With the Bethe-Salpeter equation (on r2SCAN's bands), we obtain for Br$_2$Cl in C2 a S$_1$ exciton binding energy (BSE) of 1.102 eV, a splitting between the lowest singlet and the lowest bright exciton of 0.000 meV, a total oscillator strength density of the lowest-lying bright exciton of 1.21 per nm³, a lowest bright exciton oscillator strength for optimally polarised light of 3.6 per nm³ and an exciton singlet–triplet splitting of 503.4 meV. With the Bethe-Salpeter equation (on r2SCAN's bands), we obtain for Rb$_2$Ga$_2$As$_2$O$_7$ in P$\bar{3}$m1 (gap: G0W0) a S$_1$ exciton binding energy (BSE) of 1.446 eV, a splitting between the lowest singlet and the lowest bright exciton of 0.000 meV, a splitting between the lowest singlet and the first non-dark singlet of 0.000 meV, a total oscillator strength density of the lowest-lying bright exciton of 4.34 per nm³, a lowest bright exciton oscillator strength for optimally polarised light of 6.5 per nm³ and an exciton singlet–triplet splitting of 918.3 meV. With the Bethe-Salpeter equation (on r2SCAN's bands), we obtain for BaCaAs$_2$O$_7$ in P$\bar{1}$ (gap: G0W0) a S$_1$ exciton binding energy (BSE) of 1.240 eV, a splitting between the lowest singlet and the lowest bright exciton of 474 meV, a splitting between the lowest singlet and the first non-dark singlet of 10 meV, a total oscillator strength density of the lowest-lying bright exciton of 0.26 per nm³, a lowest bright exciton oscillator strength for optimally polarised light of 0.8 per nm³ and an exciton singlet–triplet splitting of 337.3 meV. Calculations on Ba$_3$In$_2$O$_5$Cl$_2$ in I2$_1$3 (gap: G0W0) with the Bethe-Salpeter equation (on r2SCAN's bands) yield a S$_1$ exciton binding energy (BSE) of 0.628 eV, a splitting between the lowest singlet and the lowest bright exciton of 87 meV, a splitting between the lowest singlet and the first non-dark singlet of 0.000 meV, a total oscillator strength density of the lowest-lying bright exciton of 2.27 per nm³, a lowest bright exciton oscillator strength for optimally polarised light of 2.3 per nm³ and an exciton singlet–triplet splitting of 235.2 meV.